Computed values

Within DFT-HSE06, C22H32CdN12O10 (No. 2) is found to have a calculated smallest direct band-gap energy Eg,dir of 3.85 eV and a calculated band gap including spin-orbit coupling of 3.82 eV.